Computed values

TaIrGe [F-43m], interstitial H / BEEF-vdW (remark: in a cell of 12 atoms) / volume that one added H atom takes up 2.1 Å³